DFT results

Q: What does HSE give for AuCu5In2 (space group No. 139)?
A: The computed band gap is 0.0 eV.

Task: estimate the HSE12 result for InNi2PdSb (space group No. 156).
Answer: computed band gap 0.0 eV

Q: What does HSE give for GaLuO3 (space group No. 155) (on the lattice of ScGaO3)?
A: The computed band gap is 5.6 eV.

Q: What does HSE06+D3 give for O4Sn3Zn (space group No. 38) (-3% biaxial strain in the (001) plane, other dimensions held)?
A: The computed band gap is 0.9 eV.

Task: estimate the DD-RSH-CAM result for 2H-Se2W (space group No. 194) (-3% uniaxial strain along [0001]).
Answer: computed band gap 1.3 eV
Experimentally, unstrained Se2W (P63/mmc) has a band gap of 1.2 eV (indirect).

Q: What does HSE give for Cs2GeHgSe4 (space group No. 121)?
A: The computed band gap is 2.6 eV.

Q: What does HSE give for F3KRb2 (space group No. 139)?
A: The computed band gap is 5.1 eV.

Task: estimate the HSE result for CrRh2 (space group No. 194) (+2% biaxial strain in the (11-20) plane).
Answer: computed band gap 0.0 eV

Q: What does HSE give for ReSn4 (space group I4/mmm)?
A: The computed band gap is 0.0 eV.

Task: estimate the SCAN+rVV10 result for BHf2Se MAX phase.
Answer: computed band gap 0.0 eV

Task: estimate the HSE03 result for CuP2Si (space group No. 122).
Answer: computed band gap 0.0 eV

Q: What does HSE give for Au2Co2Mo (space group No. 164)?
A: The computed band gap is 0.0 eV.

Q: What does SCAN+rVV10 give for AlPdRhZn (space group No. 216)?
A: The computed band gap is 0.0 eV.

Q: What does DD-PBE0 give for O4SiZn2-III (space group No. 62)?
A: The computed band gap is 6.3 eV.
In experiments on O4SiZn2 (willemite, R-3), the band gap is 5.4 eV.

Task: estimate the GGA-PBEsol result for ordered La2Si0.5Ge0.5S (space group No. 119).
Answer: computed band gap 0.0 eV

Task: estimate the HSEsol result for ordered In0.8Al0.2P0.2As0.8 (space group No. 44) (+3% uniaxial strain along [100], other dimensions held).
Answer: computed band gap 0.8 eV

Task: estimate the LDA result for Nb2Cu (space group P4/nmm) (on the lattice of Nb2Au).
Answer: computed band gap 0.0 eV

Q: What does r2SCAN+rVV10+SOC give for AlCdLuSe3Te (space group No. 1)?
A: The computed band gap is 1.9 eV.

Task: estimate the HSE result for CSi4 (space group Imm2).
Answer: computed band gap 0.0 eV
In the lab, Si0.8C0.2 (alloy, amorphous) shows a band gap of 2.0 eV (film, plasma-deposited from SiH4 and C2H4).

Q: What does DD-RSH-CAM give for Ge2NbO8Y (space group No. 119)?
A: The computed band gap is 5.9 eV.

Task: estimate the r2SCAN+D3(BJ) result for Ga5AlP3N3 (space group P3m1).
Answer: computed band gap 0.0 eV

Q: What does HSEsol give for SrPd2In (space group P63/mmc) (-0.5% uniaxial strain along [11-20])?
A: The computed band gap is 0.0 eV.

Q: What does LDA give for CsTlCaBrI3 (space group Imm2)?
A: The computed band gap is 3.2 eV.

Q: What does HSE give for F5K2Mo (space group No. 123) (remark: not the ground state; doubtful: two programs disagree under PBEsol)?
A: The computed band gap is 3.5 eV.